Calculated properties

## hexagonal osmium (P6_3/mmc), nitrogen hopping between interstitial positions
RPBE on rescaled r²SCAN geometries results
remark: the same calculation in r2SCAN missed its lab check on diffusivities; reaching this path from the most stable site may cost more
classical migration barrier in the [001] direction (no zero-point correction): 1.10 eV
migration energy E_m along [001] including r2SCAN ZPE: 1.07 eV

## hexagonal tungsten carbide (P-6m2), helium hopping between interstitial positions
r²SCAN+rVV10 on rescaled r²SCAN geometries results
remark: not checked against measurements
classical migration barrier in the [001] direction (no zero-point correction): 1.22 eV
migration energy E_m along [001] including r2SCAN ZPE: 1.22 eV

## tetragonal dititanium nitride (P4_2/mnm), argon hopping between interstitial positions
RPBE on rescaled r²SCAN geometries results
remark: not checked against measurements; in at least one functional the barrier is too small to resolve
classical migration barrier in the [001] direction (no zero-point correction): 0.00 eV
migration energy E_m along [001] including r2SCAN ZPE: -0.01 eV